{"compound": "hydroxylated α-cristobalite SiO2(101) with 4.9 single silanols per nm²", "system": "etch step (*O)3SiF + HF(g) + HF(g) → (*O)2SiF2 + *OH + HF(g) (HF breaking the Si-O back bond, with a second HF as the proton's relay), 1.63 nm² cell", "method": "r²SCAN+rVV10", "remark": "this method missed its lab check on barriers", "reaction barrier with respect to the adsorbed reactant [eV]": 1.44, "E_TS − E_separated reactants [eV]": 0.12, "reverse activation energy from the adsorbed products [eV]": 0.50}